Calculated properties

According to r2SCAN meta-GGA, LaY2NO2 (space group P-3m1, trigonal) has an E_f of -2.78 eV per atom.
According to GAM, ordered Hf0.25Zr0.25Ti0.5TaGe (space group Amm2, orthorhombic) has an E_f of -0.43 eV per atom.